DFT results

| crystal | symmetry | case | method | remark | result |
|---|---|---|---|---|---|
| AsF2OSbSr2Ti2 | I4mm, No. 107 | - | HSEsol | - | density of states within about 0.4 eV of the Fermi level 0.244 states/eV per atom |
| CdSe3Zn2(010) surface | Cc, No. 9 | 18.4 Å thin film | PBEsol | - | surface energy 0.4 J/m² |
| Cu5Pt6W | Cmmm, No. 65 | - | OFR2 | doubtful: it includes the strain energy of another functional's geometry | formation energy -0.2 eV per atom |
| ISiTe | C2/m, No. 12 | - | DD-r2SCANH | - | computed widest gap near the Fermi level 2.233 eV; computed gap between filled and empty levels 2.233 eV |